Simulation summary

Q: What does LDA against the same mixture give for Li2AuCl3 in R-3m (compare: mixture)?
A: The LDA decomposition energy (compound minus competing-phase mixture) is 48 meV atom⁻¹.